Simulation summary

- oxygen vacancy with 2 incorporated hydrogen atoms near the interface of monoclinic HfO$_{2}$(001) on amorphous SiO$_{2}$, 1.5 Å into the monoclinic HfO2 from interface 1: hybrid DFT (HSE06) (remark: one site in one model; this method missed its lab check) isotropic Hf-177 hyperfine coupling constant of the atom with the largest spin density, charge state +1 -37.3 MHz
- O vacancy near the interface of HfO$_{2}$/SiO$_{2}$ on the Si(110) substrate, 4.8 Å into the amorphous HfO2 from interface 2, the first interface of SiO2 with HfO2, at a site bonded to 3 Hf: hybrid DFT (HSE06) (remark: one site in one model; this method missed its lab check) isotropic Hf-177 hyperfine coupling constant of the atom with the largest spin density, charge state +1 458.6 MHz